First-principles data

[DFT (r2SCAN)] YRhPtZn (F-43m): cell volume per atom = 17.0 Å^3/atom